Computed values

Crystal, Symmetry, Case, Functional, Remark, Effective mass of electrons [m_0], measured
n-butane (C4H10), -, "-3.6% biaxial strain in the (001) plane, other dimensions held", MGGAC, -, 1.98, -
CaWSe4, "I41/a, #88", -, DFT-PBEsol, -, 0.76, -
Rb2TeSeS4, P1, +1.2% uniaxial strain along [001], DFT-PBEsol, -, 0.86, -
SrCaTeO5, "Cm, #8", -, DFT-PBEsol, -, 0.60, -
InSeO3Cl, "P21/m, #11", -, DFT (r2SCAN), -, 0.45, -
SnGeSi4N8, Pm, +0.5% uniaxial strain along [100], GFN1-xTB (tight binding), -, 1.50, -
ZrSi5C6, P-4m2, -, HLE17, -, 1.07, -
PbH3BrClF, "Pnma, #62", on the lattice of SnH3BrClF, r²SCAN+rVV10, -, 1.67, -
PbSb2S4, R-3m, -, hybrid DFT (HSE06), -, 0.23, -
WO3, P-421m, +0.5% biaxial strain in the (110) plane, LAK, doubtful, 0.39, "unstrained WO3 (P21/c): electron mass = 0.9 m_e (298 K, approximate value)"
Zn4SSe2Te, "I-42m, #121", -, DFT-PBEsol, -, 0.10, -
Mg2Cd3S3Se2, "Imm2, #44", -, DFT-PBEsol, -, 0.15, -
LaCdPSe, "R-3m, #166", -, TASK, -, 0.26, -
SiGeS4, "I-4, #82", -, DFT (r2SCAN), -, 0.94, -
Sb3As5O14, "P-1, #2", -, DFT-PBEsol, -, 1.19, -
MgAgScSe3, "Cm, #8", -, rSCAN, -, 1.48, -